compound & symmetry & case & method & remark & result \\
\hline
SrAgAl2Si & Imm2 & - & r2SCAN+D3(BJ)-ATM & - & density of states within about 0.4 eV of the Fermi level 0.213 states/eV per atom \\
Sb1 Zr2 & P4/nmm & - & BLYP & - & density of states within about 0.4 eV of the Fermi level 0.704 states/eV per atom \\
CaRuO3 & Cmcm & - & LDA (VWN) & doubtful: a missing or small moment may come from starting with too little spin, or none & density of states within about 0.4 eV of the Fermi level 0.705 states/eV per atom \\
Ta4NiIr7 & C2/m & +1% biaxial strain in the (001) plane & GGA-PBEsol & - & density of states within about 0.4 eV of the Fermi level 0.592 states/eV per atom; energy relative to the unstrained cell 4.536 meV/atom; mean in-plane stress, positive in tension 4.915 GPa \\
MnMoCo2 & P4/mmm & - & GGA-PBEsol & - & density of states within about 0.4 eV of the Fermi level 0.876 states/eV per atom; spin polarisation near the Fermi level 0.69 %; highest zone-centre vibration of the computed cell 283.9 cm⁻¹; largest spin moment on one atom 1.419 μB; energy of mixing from MoCo and MnCo in the P4/mmm structure -43.28 meV/atom \\
Nb1 Ru4 Ta1 & Amm2 & - & DFT-LDA & - & density of states within about 0.4 eV of the Fermi level 0.847 states/eV per atom \\
Pd2Pt2Ge & Pm & - & HSE06 hybrid DFT & - & density of states within about 0.4 eV of the Fermi level 0.394 states/eV per atom; energy of mixing from Pd4Ge and Pt4Ge in the Cmmm structure -6.179 meV/atom \\
Co1 Ir1 Mo2 Ru2 Si6 & Fmm2 & - & HISS & - & density of states within about 0.4 eV of the Fermi level 0.292 states/eV per atom \\